Computed values

ZrCoNiCu (Pmmm), constrained to the TiCoNiCu lattice / LDA / density of states within about 0.2 eV of the Fermi level 0.187 states/eV per atom / mean Fermi velocity 4.232 10⁵ m/s / largest spin moment on one atom 0.000 μB
Be2Zn3S5 (R3m), at 10 GPa / r²SCAN / mean electron effective mass 0.40 electron masses
Ca2Ni4AgBi3 (P-4m2), constrained to the Ca2Ni4AgSb3 lattice / HSE (remark: doubtful) / density of states within about 0.2 eV of the Fermi level 0.390 states/eV per atom
Nb4CrOsB4 (P4/m) / RPA@PBEsol (remark: doubtful: it includes the strain energy of another functional's geometry) / formation energy -0.67 eV per atom
Ca2Ti2O5 (P4/mmm) / vdW-DF3-opt2 / density of states within about 0.2 eV of the Fermi level 0.358 states/eV per atom
SrNb2O6 (P-31m), -0.8% biaxial strain in the (0001) plane / HSE / mean electron effective mass 1.45 electron masses
Cs4RbAuO2Se (P4/mmm) / HSE / formation energy -1.04 eV per atom
Ti3MoAl2 (Cmmm) / SevenNet-l3i5 (machine-learned potential) (remark: without LO-TO splitting) / highest zone-center phonon frequency 328 cm⁻¹